- amorphous Ga-Zn oxide (Ga:Zn = 1:5), Zn atom (bonded to 3 O and 1 H; to 4 O without the defect; 1.68 Å from the defect) at an O vacancy holding one H (charge +1; as H on metal; the missing O was bonded to 1 Ga and 2 Zn; nearest metals Zn at 1.7 Å, Zn at 1.8 Å, Ga at 2.9 Å, Zn at 3.0 Å and Zn at 3.5 Å): r²SCAN (remark: such values missed their lab check; a learned potential made the glass) quadrupole coupling C_Q of ⁶⁷Zn 48.6 MHz, field-gradient asymmetry η 0.07